* a-SiO2 terminated by OH at an areal density of 4.1 nm⁻², band of the rock of CH3 bonded to C (2 modes per cell) at the reacting site after the step O-H* + SiMe3(NEt2) → O-SiMe2(NEt2)* + CH4, 1.5 nm² cell: DFT (PBEsol) (remark: not checked against measurements; one small patch, and a learned potential made the glass; the product may have lower forms) IR intensity per cell from the dynamic dipole normal to the surface 2.7 km/mol